* Ti(OiPr)4 adsorbed on fluorinated β-Ga2O3(010), with 2.9 terminal F and 8.7 bridging F per nm², coverage 0.49 × 10¹⁴ cm⁻², molecular state: ωB97M-V//r2SCAN+rVV10 (remark: not checked against measurements; the surface is metastable, as it has a lower form) adsorption energy E_ads (negative = exothermic) -3.44 eV
* β-Si3N4(0001) surface with 6.0 NH2/nm² and 6.0 NH/nm², reaction N-Ti(NMe2)3* + NH3 → N-Ti(NH2)(NMe2)2* + HNMe2 (co-reactant's ligand exchange; following N-H* + Ti(NMe2)4 → N-Ti(NMe2)3* + HNMe2; the grafted Ti is bonded to one NH of the surface), periodic surface cell, 1.50 nm²: ωB97M-V//r2SCAN+rVV10 (remark: not checked against measurements) adsorption energy of the reactant before it reacts (negative values mean binding) -0.34 eV, E(separated products) − E(separated reactants) -0.01 eV, E(adsorbed products) − E(separated reactants), before desorption 0.24 eV
* amorphous HfO2 with 6.7 OH per nm², reaction C2H5* → C2H4 + H* at a full inhibitor layer of iodoethane (bound by EtI → C2H5* + I*; 1.7 per nm²), 1.19 nm² cell: transition-state theory on optB88-vdW//r2SCAN+rVV10 (remark: r2SCAN+rVV10 missed its lab check on layers' densities and losses; one patch of a glass that a learned potential made) Arrhenius activation energy of the forward reaction at 250 °C 1.81 eV, log10 of the forward rate coefficient in s⁻¹ at 250 °C -4.4, lg(k_rev/s⁻¹), T = 250 °C 3.0, Arrhenius activation energy for product desorption into the gas phase at 250 °C 0.43 eV, 250 °C desorption rate constant of the gaseous product, as log10(k/s⁻¹) 11.0
* clean (0001) surface of ruthenium, reaction Ru(tmm)(CO)3 → C7H5O3Ru* + H* (by C-H scission; Ru(tmm)(CO)3 = tricarbonyl(trimethylenemethane)ruthenium) at a full inhibitor layer of 3-hexyne (bound by hexyne → C6H9* + ½ H2; 3.2 per nm²), less one molecule per cell,, 1.57 nm² supercell, gas pressure 10 Pa: transition-state theory on r2SCAN+rVV10 (remark: not checked against measurements; assumes that the H is carried off; with estimated vibrations) lg(r_net / s⁻¹) per site, competing pathways excluded, T = 150 °C -8.2, lg(r_net / s⁻¹) per site, competing pathways excluded, T = 250 °C -6.9, lg(r_net / s⁻¹) per site, competing pathways excluded, T = 350 °C -6.0